Simulation summary

[PBEsol] La2NiSb (Pnma), (010) surface, 6.7 Å film: calculated energy band gap = 0.00 eV
[HSE06] (100)-oriented tetragonal CaSc2Pd2 surface (P4/mbm, #127), film 7.8 angstroms in thickness: calculated energy band gap = 0.00 eV
[HSEsol] (101)-oriented tetragonal CaLa4Y surface (P4/mmm, #123), film 10.7 angstroms in thickness: calculated energy band gap = 0.00 eV
[HISS] Ca2SiO4 (C2/c), (001) surface, 8.9 Å film: calculated energy band gap = 6.27 eV
[HSE06] (010)-oriented orthorhombic TlTaSe3 surface (Pnma, #62), film 5.4 angstroms in thickness: calculated energy band gap = 1.76 eV
[HSE06] HfO2 (Pmn21), (100) surface, 8.5 Å film: calculated energy band gap = 4.46 eV; vs lab value: bulk HfO2 (monoclinic, P21/c): band gap 5.7 eV
[r2SCAN] (110)-oriented tetragonal Zr2MnRh surface (P4/mmm, #123), film 11.3 angstroms in thickness: calculated energy band gap = 0.00 eV
[HSE06] UO2F2, 2D form: calculated energy band gap = 5.20 eV
[HISS] HfTi2MoN4 (P-3m1), (11-20) surface, 7.3 Å film: calculated energy band gap = 0.00 eV
[r2SCAN] Mn5Te4 (I4/m): calculated energy band gap = 0.00 eV
[HSE06] Pt2B (P63/mmc): calculated energy band gap = 0.00 eV
[HISS+SOC] (11-20)-oriented trigonal K2PbSnAs2 surface (P3m1, #156), film 8.4 angstroms in thickness: calculated energy band gap = 1.06 eV